First-principles data

r2SCAN meta-GGA predicts that a +2 charged peroxide defect (self-trapped holes) in amorphous indium gallium zinc oxide (In:Ga:Zn = 3:2:1) (on atoms within a few Å of an O site at the top of the valence band, originally bonded to Zn at 1.90 Å, Ga at 1.90 Å, Zn at 1.97 Å, In at 2.18 Å, Fermi level at the conduction band minimum, against the perfect film) (remark: a learned potential made the glass; not checked against measurements, and a related check on crystals missed; one site in one model; the holes would rather be in the valence band) has an E_f (q = +2) of 2.73 eV.